DFT results

Calculations on Cs2InCl5 [No. 107] with r2SCAN+D4 (remark: doubtful) yield a hole mass (harmonic mean over directions) of 2.711 m_e.

Calculations on MgZnCd5O7 [Cm] with DFT-r2SCAN yield a hole mass (harmonic mean over directions) of 0.374 m_e, a highest zone-centre vibration of the computed cell of 559.3 cm⁻¹ and an energy of mixing from MgZn6O7 and MgCd6O7 in the Imm2 structure of 4.417 meV/atom.

Calculations on LiBeP [No. 216] with r2SCAN+D3(BJ) yield a hole mass (harmonic mean over directions) of 0.271 m_e.

With DFT-PBEsol, we obtain for ordered Na0.5Rb0.5O [No. 44] (remark: doubtful) a hole mass (harmonic mean over directions) of 5.382 m_e.

Calculations on Mg2PbSiAs4 [I-4] with DFT (LDA) yield a hole mass (harmonic mean over directions) of 0.175 m_e.

Calculations on BaMgSe2 [No. 63] with DFT-r2SCAN yield a hole mass (harmonic mean over directions) of 0.626 m_e.

Calculations on LiSrSb [No. 129] with DFT-PBEsol (remark: doubtful) yield a hole mass (harmonic mean over directions) of 0.260 m_e.

With DFT-r2SCAN, we obtain for BaAsBS4 [No. 12] (remark: doubtful) a hole mass (harmonic mean over directions) of 1.477 m_e.